Computed values

Calculations on polar orthorhombic (Pca21) ZrO2 with Ba on 6.25% of the cation sites and compensating vacancies on 3.12% of the O sites ((001) film at 0% biaxial strain, one quasi-random Zr30Ba2O62 cell, lowest unconstrained path found for polarization reversal in 32 formula units) with r²SCAN+rVV10 (remark: not checked against measurements) yield an energy barrier for polarization reversal of 23.0 meV per formula unit.
Calculations on calcium- and titanium-codoped wurtzite AlN, with 8.33% and 8.33% of cation sites occupied, respectively ((0001) film, in-plane biaxial strain 0%, a single quasi-random Al40Ca4Ti4N48 configuration, best (lowest) unconstrained path found for reversing P in 48 f.u.) with DFT-LDA (remark: not checked against measurements) yield an energy barrier for polarization reversal of 81.7 meV per formula unit.
With DFT-LDA, we obtain for vacancy-compensated Sc-doped Pca2₁ HfO2, Sc on 12.5% of cation sites and vacancies on 3.12% of O sites (uniform cation-plane-crossing switching path through Pbcm (oxygen crosses), (111) film, ε_biax = 0%, one quasirandom Hf28Sc4O62 cell) (remark: not checked against measurements) an energy barrier for polarization reversal of 158.5 meV per formula unit, an energy difference between the reversed and initial states at fixed dopant positions of 6.6 meV per formula unit and a c-axis spontaneous polarization, half the polarization change on switching of 70.0 μC/cm2.
With r²SCAN+rVV10, we obtain for vacancy-compensated Pr-doped Pca2₁ HfO2, Pr on 6.25% of cation sites and vacancies on 1.56% of O sites (stress-free, single Hf30Pr2O63 special quasirandom structure, lowest-barrier path found without constraints for polarization reversal in 32 formula units) (remark: not checked against measurements) an energy barrier for polarization reversal of 45.7 meV per formula unit.
With r²SCAN+rVV10, we obtain for lithium- and aluminum-codoped wurtzite ZnO, with 16.7% and 16.7% of cation sites occupied, respectively (no applied stress, one quasirandom Zn32Li8Al8O48 supercell, single-domain homogeneous reversal by way of the h-BN-type structure) (remark: not checked against measurements) an energy barrier for polarization reversal of 70.3 meV per formula unit, an energy difference between the reversed and initial states at fixed dopant positions of 3.7 meV per formula unit and a c-axis spontaneous polarization, half the polarization change on switching of 86.9 μC/cm2.
With GGA-PBEsol, we obtain for Mg- and Mo-codoped o-ZrO2 (Pca2₁), Mg at 3.12% and Mo at 3.12% of the cation sublattice (fully relaxed, one Zr30MgMoO64 SQS, uniform shift-across (SA) switching path through Pbcm, O passing through the cation planes) (remark: not checked against measurements) an energy barrier for polarization reversal of 130.2 meV per formula unit, an energy difference between the reversed and initial states at fixed dopant positions of -1.0 meV per formula unit and a c-axis spontaneous polarization, half the polarization change on switching of 67.9 μC/cm2.
Calculations on gallium- and gadolinium-codoped wurtzite AlN, with 12.5% and 12.5% of cation sites occupied, respectively (no applied stress, one quasirandom Al36Ga6Gd6N48 supercell, single-domain homogeneous reversal by way of the h-BN-type structure) with r²SCAN+rVV10 (remark: not checked against measurements) yield an energy barrier for polarization reversal of 266.3 meV per formula unit and an energy difference between the reversed and initial states at fixed dopant positions of -1.1 meV per formula unit.
Calculations on Pca2₁ Hf0.5Zr0.5O2:N (3.12% anion-site substitution, 1.56% of O sites vacant for charge compensation) ((111)-oriented film at +2% epitaxial strain, biaxial, one Hf16Zr16O61N2 special quasirandom structure, uniform switching in which polar layers become spacers and vice versa) with DFT-LDA (remark: not checked against measurements) yield an energy barrier for polarization reversal of 45.1 meV per formula unit, an energy difference between the reversed and initial states at fixed dopant positions of 30.9 meV per formula unit and a c-axis spontaneous polarization, half the polarization change on switching of 48.4 μC/cm2.
Calculations on magnesium- and hafnium-codoped wurtzite AlN, with 8.33% and 8.33% of cation sites occupied, respectively (Al40Mg4Hf4N48 SQS (one configuration), (0001) film strained biaxially by +3%, homogeneous +P to -P or reverse switching through the layered hexagonal structure) with HSE06 on r²SCAN+rVV10 geometries (remark: not checked against measurements) yield an energy barrier for polarization reversal of 135.3 meV per formula unit.
With HSE06 on r²SCAN+rVV10 geometries, we obtain for indium- and yttrium-codoped wurtzite AlN, with 8.33% and 8.33% of cation sites occupied, respectively (stress-free, single Al40In4Y4N48 special quasirandom structure, lowest-barrier path found without constraints for polarization reversal in 48 formula units) (remark: not checked against measurements) an energy barrier for polarization reversal of 79.6 meV per formula unit.
Calculations on vacancy-compensated Ba-doped Pca2₁ Hf0.5Zr0.5O2, Ba on 3.12% of cation sites and vacancies on 1.56% of O sites ((001)-oriented film at +2% epitaxial strain, biaxial, one Zr16Hf15BaO63 special quasirandom structure, uniform switching in which polar layers become spacers and vice versa) with HSE06 on r²SCAN+rVV10 geometries (remark: not checked against measurements; the path passes a structure below both polar states; may be too low, as this method's own top may lie elsewhere) yield an energy barrier for polarization reversal of 13.3 meV per formula unit.
With r2SCAN meta-GGA, we obtain for Al- and Mo-codoped o-HfO2 (Pca2₁), Al at 12.5% and Mo at 6.25% of the cation sublattice (fully relaxed at zero stress, one Hf26Al4Mo2O64 special quasirandom structure, uniform switching path that exchanges the polar and spacer layers) (remark: not checked against measurements) an energy barrier for polarization reversal of 3.6 meV per formula unit, an energy difference between the reversed and initial states at fixed dopant positions of -25.8 meV per formula unit and a c-axis spontaneous polarization, half the polarization change on switching of 30.8 μC/cm2.
With HSE06 on r²SCAN+rVV10 geometries, we obtain for vacancy-compensated Sc-doped Pca2₁ ZrO2, Sc on 12.5% of cation sites and vacancies on 3.12% of O sites (biaxially strained (-2%) (001) film, single Zr28Sc4O62 SQS, coherent polarization reversal through the tetragonal structure) (remark: not checked against measurements; the polar phase is strongly distorted; the path passes a structure below both polar states) an energy barrier for polarization reversal of 8.7 meV per formula unit.
With HSE06 on r²SCAN+rVV10 geometries, we obtain for wz-Al0.67Sc0.33N alloyed with As at an anion fraction of 2.08% (stress-free, single Al32Sc16N47As special quasirandom structure, lowest-barrier path found without constraints for polarization reversal in 48 formula units) (remark: not checked against measurements) an energy barrier for polarization reversal of 56.3 meV per formula unit.
With GGA-PBEsol, we obtain for vacancy-compensated Er-doped Pca2₁ ZrO2, Er on 6.25% of cation sites and vacancies on 1.56% of O sites (biaxially strained (+2%) (111) film, single Zr30Er2O63 SQS, coherent polarization reversal through the tetragonal structure) (remark: not checked against measurements) an energy barrier for polarization reversal of 21.0 meV per formula unit, an energy difference between the reversed and initial states at fixed dopant positions of 9.3 meV per formula unit and a c-axis spontaneous polarization, half the polarization change on switching of 43.2 μC/cm2.
Calculations on calcium- and hafnium-codoped wurtzite AlN, with 16.7% and 16.7% of cation sites occupied, respectively ((0001) film, in-plane biaxial strain +2%, a single quasi-random Al32Ca8Hf8N48 configuration, best (lowest) unconstrained path found for reversing P in 48 f.u.) with GGA-PBEsol (remark: not checked against measurements) yield an energy barrier for polarization reversal of 37.9 meV per formula unit.
Calculations on Sc- and W-codoped o-Hf0.5Zr0.5O2 (Pca2₁), Sc at 12.5% and W at 6.25% of the cation sublattice (fully relaxed, one Hf13Zr13Sc4W2O64 SQS, uniform shift-across (SA) switching path through Pbcm, O passing through the cation planes) with r²SCAN+rVV10 (remark: not checked against measurements) yield an energy barrier for polarization reversal of 160.6 meV per formula unit, an energy difference between the reversed and initial states at fixed dopant positions of 0.3 meV per formula unit and a c-axis spontaneous polarization, half the polarization change on switching of 70.9 μC/cm2.
With r²SCAN+rVV10, we obtain for polar orthorhombic (Pca21) ZrO2 ((101) film at -1% biaxial strain, lowest unconstrained path found for polarization reversal in 32 formula units) (remark: not checked against measurements; its saddle is one of uniform reversal) an energy barrier for polarization reversal of 46.1 meV per formula unit.
With DFT-LDA, we obtain for vacancy-compensated Y-doped Pca2₁ HfO2, Y on 6.25% of cation sites and vacancies on 1.56% of O sites (biaxially strained (-3%) (001) film, single Hf30Y2O63 SQS, coherent polarization reversal through the tetragonal structure) (remark: not checked against measurements) an energy barrier for polarization reversal of 56.8 meV per formula unit, an energy difference between the reversed and initial states at fixed dopant positions of 20.7 meV per formula unit and a c-axis spontaneous polarization, half the polarization change on switching of 58.6 μC/cm2.
Calculations on Y- and Ta-codoped o-Hf0.5Zr0.5O2 (Pca2₁), Y at 6.25% and Ta at 6.25% of the cation sublattice (uniform cation-plane-crossing switching path through Pbcm (oxygen crosses), (001) film, ε_biax = -2%, one quasirandom Hf14Zr14Y2Ta2O64 cell) with GGA-PBEsol (remark: not checked against measurements) yield an energy barrier for polarization reversal of 127.7 meV per formula unit, an energy difference between the reversed and initial states at fixed dopant positions of -0.2 meV per formula unit and a c-axis spontaneous polarization, half the polarization change on switching of 66.2 μC/cm2.
With HSE06 on r²SCAN+rVV10 geometries, we obtain for vacancy-compensated Gd-doped Pca2₁ HfO2, Gd on 6.25% of cation sites and vacancies on 1.56% of O sites ((111) film, in-plane biaxial strain +3%, a single quasi-random Hf30Gd2O63 configuration, best (lowest) unconstrained path found for reversing P in 32 f.u.) (remark: not checked against measurements) an energy barrier for polarization reversal of 24.5 meV per formula unit.
Calculations on Sc- and V-codoped o-Hf0.5Zr0.5O2 (Pca2₁), Sc at 9.38% and V at 9.38% of the cation sublattice (zero stress, single Hf13Zr13Sc3V3O64 SQS, homogeneous polarization switching via the tetragonal phase) with r²SCAN+rVV10 (remark: not checked against measurements) yield an energy barrier for polarization reversal of 37.1 meV per formula unit, an energy difference between the reversed and initial states at fixed dopant positions of -0.9 meV per formula unit and a c-axis spontaneous polarization, half the polarization change on switching of 44.0 μC/cm2.
With HSE06 on r²SCAN+rVV10 geometries, we obtain for vacancy-compensated Ca-doped Pca2₁ Hf0.75Zr0.25O2, Ca on 6.25% of cation sites and vacancies on 3.12% of O sites (stress-free, single Hf23Zr7Ca2O62 special quasirandom structure, lowest-barrier path found without constraints for polarization reversal in 32 formula units) (remark: not checked against measurements) an energy barrier for polarization reversal of 36.6 meV per formula unit.
With r²SCAN+rVV10, we obtain for gallium- and lutetium-codoped wurtzite AlN, with 16.7% and 16.7% of cation sites occupied, respectively (stress-free, single Al32Ga8Lu8N48 special quasirandom structure, lowest-barrier path found without constraints for polarization reversal in 48 formula units) (remark: not checked against measurements) an energy barrier for polarization reversal of 74.8 meV per formula unit.